Calculations on a parallel bilayer of GaSe midway between AbbA BccB and AbbA CaaC stacking (under a vertical pressure of 4 GPa, sites lettered from the bottom, anions in capitals) with r2SCAN+rVV10 (remark: not checked against measurements) yield an energy (enthalpy) relative to AbbA BccB stacking of 46.85 meV per unit cell and an interlayer spacing between the facing atomic planes of 2.945 Å.
With r2SCAN+rVV10, we obtain for an eclipsed parallel GaS bilayer (AbbA AbbA stacking) (under a vertical pressure of 2 GPa, sites lettered from the bottom, anions in capitals) (remark: not checked against measurements) an energy (enthalpy) relative to AbbA BccB stacking of 145.38 meV per unit cell and an interlayer spacing between the facing atomic planes of 3.498 Å.